{"formula": "cubic YBi3Cl12", "sg": "Im-3m, cubic", "xc": "DFT (PBEsol)", "formation energy [eV per atom]": -1.28}
{"formula": "hexagonal SrAlSi", "sg": "P-6m2, hexagonal", "xc": "MACE-MPA-0 (machine-learned potential)", "formation energy [eV per atom]": -0.41}
{"formula": "rhombohedral Zn5S2Te3", "sg": "R3m, rhombohedral", "case": "(11-20) facet, d_slab = 8.2 Å", "xc": "DFT (PBEsol)", "mean distance to the nearest neighbour [Å]": 2.401, "distance between the film's outermost nuclei [Å]": 7.029, "shortest distance between two atoms [Å]": 2.256}
{"formula": "monoclinic BiSbSTe2", "sg": "Pm, monoclinic", "case": "(010) facet, d_slab = 10.5 Å", "xc": "DFT (PBEsol)", "theoretical smallest direct gap [eV]": 0.604}
{"formula": "C40 chromium disilicide", "sg": "P6222, hexagonal", "case": "(0001) facet, d_slab = 8.4 Å", "xc": "DFT (PBEsol)", "remark": "doubtful", "surface energy [J/m²]": 2.18}
{"formula": "hexagonal NbWS4", "sg": "P-6m2, hexagonal", "case": "substitutional chlorine on the sulfur site (Cl_S) (next to 3 W), sublattice concentration 1/16", "xc": "SevenNet-0 (machine-learned potential)", "remark": "doubtful: it includes the strain energy of another functional's geometry", "substitution energy [eV]": 0.48}
{"formula": "rock-salt lithium iodide", "case": "(110) facet, d_slab = 6.3 Å", "xc": "DFT (LDA)", "theoretical band gap [eV]": 3.09, "lab value": "bulk LiI (Fm-3m): band gap = 5.9 eV"}
{"formula": "tetragonal germanium dioxide", "case": "substitutional fluorine on the oxygen site (F_O), doped with 12.5% fluorine and biaxially strained by -1.6% in the (001) plane", "xc": "DFT (PBEsol)", "lattice constant a [Å]": 4.359, "lattice constant c [Å]": 3.058, "mean distance from the doped site to its 3 nearest neighbours [Å]": 2.052, "change in volume per atom [%]": 4.884}